Computed values

- Tl4InI5, slab cut parallel to the (010) plane, approx. thickness 10 Å, Na instead of the outermost In: DFT-PBEsol E_vac − E_CBM 3.1 eV
- ZrTaCo2Ni2 (Imm2, No. 44): DFT-PBEsol average bond length from Ni to its 6 closest atoms 2.380 Å
- W2Mo4C5Si (P3m1, No. 156), vanadium replacing W (6-fold site), 25% V-doped: DFT-r2SCAN a-axis length 2.921 Å, unit-cell edge length c 17.82 Å, avg. dopant–NN distance (6 neighbors) 2.158 Å, atomic volume change ΔΩ/Ω0 -0.857 %
- MgCu2In (P63/mmc, No. 194): DFT-r2SCAN calculated bandgap energy 0.0 eV
- ordered Sr2Zn0.5Cd0.5Ge2OS6 (P-4, No. 81): DFT-PBEsol transverse sound velocity vt of the polycrystalline aggregate 2.393 km/s, θD from elastic constants 279.9 K
- PtIn6 (P4/mmm, No. 123): AM05 D(E) averaged from about 0.4 eV below to about 0.4 eV above EF 0.475 states/eV per atom
- Ba2Mg6Ge3 (P31m), Si substituting for Ge, 1 in 9: DFT-r2SCAN energy of substitution 0.5 eV
- K2IrCl2Br4 (C2/m), (001) surface, 11.7 Å film: DFT-PBEsol E_vac − EF 5.8 eV
- Pd3Ag13 (Amm2, No. 38), Li_{Pd} (next to 11 Ag and 1 Pd), 1-in-6 replacement: DFT-PBEsol energy of substitution -0.4 eV
- KGaH2 (Cmcm, No. 63), (001) surface plane, 13.5 Å thin film: DFT-PBEsol valence band maximum below the vacuum level 2.8 eV
- LaSeO3F (P21/m), (001) surface, 20.1 Å film: HISS calculated bandgap energy 5.7 eV
- TiMo2 (I4/mmm, No. 139), (110) surface plane, 11.0 Å thin film: MVS E_vac − EF 4.6 eV
- KScTe4 (P4/nbm): DFT-r2SCAN stiffness matrix element C44 12.31 GPa, Poisson's ratio (Hill) 0.253, polycrystalline longitudinal sound velocity 3.312 km/s, transverse sound velocity vt of the polycrystalline aggregate 1.905 km/s, θD from elastic constants 197.4 K
- SrLaAg2Ge2 (P-3m1, No. 164), H_{i} (q = 0), 24 atoms/cell: r²SCAN+SOC D(E) averaged from about 0.4 eV below to about 0.4 eV above EF 0.448 states/eV per atom
- WRh2 (I41/amd, No. 141): DFT-r2SCAN D(E) averaged from about 0.4 eV below to about 0.4 eV above EF 0.720 states/eV per atom
- Ag4Sb3AsSe4 (Pm, No. 6): DFT-r2SCAN power reflection coefficient at 589 nm 35.38 %, real refractive index (589 nm) 3.552, extinction coefficient at 589 nm 1.125, real refractive index (193 nm) 1.921, extinction coefficient at 193 nm 1.711